Simulation summary

Pb₆S₂SeTe₃ [C2/m], +1.5% biaxial strain in the (001) plane | PBEsol | cell volume per atom: 30.2 Å³ per atom